{"formula": "HfNb2CN2", "sg": "I4mm", "case": "(110) surface, 8.9 Å film", "xc": "v2-sregTM", "density of states within about 0.2 eV of the Fermi level [states/eV per atom]": 0.350}
{"formula": "CoPt2", "sg": "I4/mmm", "case": "(100) surface, 5.4 Å film", "xc": "HSE06", "density of states within about 0.2 eV of the Fermi level [states/eV per atom]": 0.334, "spin polarisation near the Fermi level [%]": 30.95, "largest spin moment on one atom [μB]": 2.448}
{"formula": "IrPd2Te6", "sg": "P-31m", "case": "(10-10) face, 18.5 Å thin film", "xc": "HISS", "density of states within about 0.2 eV of the Fermi level [states/eV per atom]": 0.284}
{"formula": "Ca3Cu4Ga4", "sg": "I-43m", "case": "(100) surface, 11.2 Å film", "xc": "r2SCAN", "density of states within about 0.2 eV of the Fermi level [states/eV per atom]": 0.628}
{"formula": "ordered CuS0.5Te0.5", "sg": "P4mm", "case": "two-dimensional (2D) nanosheet, number of layers: 3", "xc": "r2SCAN+D3(BJ)", "density of states within about 0.2 eV of the Fermi level [states/eV per atom]": 0.652}
{"formula": "WMo2O8", "sg": "P-3m1", "case": "two-dimensional (2D) nanosheet, number of layers: 2", "xc": "HSE06", "density of states within about 0.2 eV of the Fermi level [states/eV per atom]": 0.203}
{"formula": "Y4PdZn2Al", "case": "slab cut parallel to the (10-10) plane, slab thickness ca. 7 Å, Miller indices {211} in the underlying cubic lattice, In substitution at the outermost Al positions", "xc": "r2SCAN", "density of states within about 0.2 eV of the Fermi level [states/eV per atom]": 0.804}
{"formula": "Ni2Si", "case": "slab cut parallel to the (100) plane, roughly 8 Å in thickness, outermost Ni sites occupied by Pd", "xc": "r2SCAN", "density of states within about 0.2 eV of the Fermi level [states/eV per atom]": 0.348}
{"formula": "Y2RhAl4Ge2", "sg": "I4/mmm", "case": "(100) face, 8.3 Å thin film", "xc": "r2SCAN+SOC", "density of states within about 0.2 eV of the Fermi level [states/eV per atom]": 0.466}
{"formula": "Hf2PdP2", "sg": "P63/mmc", "case": "(11-20) surface, 7.8 Å film", "xc": "rev-vdW-DF2", "density of states within about 0.2 eV of the Fermi level [states/eV per atom]": 0.389}
{"formula": "SrAg5In", "sg": "I-4m2", "case": "(100) surface, 7.2 Å film", "xc": "HSE06", "density of states within about 0.2 eV of the Fermi level [states/eV per atom]": 0.298}
{"formula": "BaZn2Sb2", "sg": "P4/nmm", "case": "(100) surface, 5.0 Å film", "xc": "r2SCAN+SOC", "remark": "doubtful", "density of states within about 0.2 eV of the Fermi level [states/eV per atom]": 0.368}
{"formula": "Ta7Ir6", "sg": "R-3m", "case": "(10-11) face, 13.4 Å thin film", "xc": "PBEsol", "density of states within about 0.2 eV of the Fermi level [states/eV per atom]": 0.972}
{"formula": "PtPd3", "sg": "P-6m2", "case": "(11-20) face, 4.1 Å thin film", "xc": "r2SCAN+D3(BJ)+SOC", "density of states within about 0.2 eV of the Fermi level [states/eV per atom]": 1.987}
{"formula": "Y6CSe5", "sg": "C2/m", "case": "(010) face, 17.8 Å thin film", "xc": "LDA", "density of states within about 0.2 eV of the Fermi level [states/eV per atom]": 0.548}
{"formula": "Mo5Ir4Ni", "sg": "P4/mmm", "xc": "r2SCAN", "density of states within about 0.2 eV of the Fermi level [states/eV per atom]": 0.603}